First-principles data

According to r²SCAN, TiNbPd4 (space group Pmmm) has a G-modulus of 58.2 GPa, a Young's modulus E of 159 GPa, a Poisson's coefficient ν of 0.36, a density of 10.2 g/cm3, a bulk modulus of 188 GPa and a universal elastic anisotropy index of 3.2.
According to r²SCAN, Ba3RhAu (space group P21/m) has a G-modulus of 8.0 GPa, a Young's modulus E of 20.9 GPa, a Poisson's coefficient ν of 0.31, a density of 6.43 g/cm3, a bulk modulus of 16.4 GPa and a universal elastic anisotropy index of 2.3.
According to r²SCAN, Pt3Zn (space group I4/mmm) has a G-modulus of 71.5 GPa, a Young's modulus E of 195 GPa, a Poisson's coefficient ν of 0.36, a density of 18.3 g/cm3, a bulk modulus of 235 GPa and a universal elastic anisotropy index of 0.47.
Experimentally, Ni (Fm-3m) has a shear modulus of 78 GPa (approximate), a Young's modulus of 214 GPa (fcc), a Poisson's ratio of 0.3 (fcc), a density of 8.902 g/cm³ (at STP) and a bulk modulus of 177.3 GPa (soft). According to r²SCAN, nickel has a G-modulus of 108 GPa, a Young's modulus E of 279 GPa, a Poisson's coefficient ν of 0.29, a density of 9.26 g/cm3, a bulk modulus of 219 GPa and a universal elastic anisotropy index of 0.74.
At the r2SCAN+rVV10 level, BaSb (space group P-6m2) shows a G-modulus of 16.2 GPa, a Young's modulus E of 41.1 GPa, a Poisson's coefficient ν of 0.27, a density of 5.03 g/cm3, a bulk modulus of 29.4 GPa and a universal elastic anisotropy index of 0.37.
At the r²SCAN level, GaH2K (space group Cmcm) shows a G-modulus of 13.0 GPa, a Young's modulus E of 32.5 GPa, a Poisson's coefficient ν of 0.25, a density of 2.56 g/cm3, a bulk modulus of 20.0 GPa and a universal elastic anisotropy index of 2.6.
At the r²SCAN level, Ru3Pt (space group P-6m2) shows a G-modulus of 149 GPa, a Young's modulus E of 385 GPa, a Poisson's coefficient ν of 0.30, a density of 14.8 g/cm3, a bulk modulus of 314 GPa and a universal elastic anisotropy index of 0.28.
At the r²SCAN level, AgAl5LaNi (space group Imm2) shows a G-modulus of 58.0 GPa, a Young's modulus E of 145 GPa, a Poisson's coefficient ν of 0.25, a density of 5.02 g/cm3, a bulk modulus of 95.9 GPa and a universal elastic anisotropy index of 0.14.
According to r²SCAN, Al4CaNi2Y (space group Amm2) has a G-modulus of 54.0 GPa, a Young's modulus E of 133 GPa, a Poisson's coefficient ν of 0.23, a density of 4.07 g/cm3, a bulk modulus of 78.7 GPa and a universal elastic anisotropy index of 0.53.
According to r²SCAN, HfRuTi4 (space group C2/m) has a G-modulus of 71.7 GPa, a Young's modulus E of 183 GPa, a Poisson's coefficient ν of 0.28, a density of 7.65 g/cm3, a bulk modulus of 139 GPa and a universal elastic anisotropy index of 0.04.
Experiment gives SmTe2Tl (R-3m) a density of 7.08 g/cm³ (α-NaFeO2 type, X-ray density). At the r2SCAN+rVV10 level, SmTe2Tl (space group R-3m) shows a G-modulus of 21.3 GPa, a Young's modulus E of 53.0 GPa, a Poisson's coefficient ν of 0.25, a density of 7.22 g/cm3, a bulk modulus of 35.0 GPa and a universal elastic anisotropy index of 1.6.
According to r²SCAN, FS2ScSr (space group P4/mmm) has a G-modulus of 46.2 GPa, a Young's modulus E of 116 GPa, a Poisson's coefficient ν of 0.25, a density of 3.46 g/cm3, a bulk modulus of 78.5 GPa and a universal elastic anisotropy index of 0.66.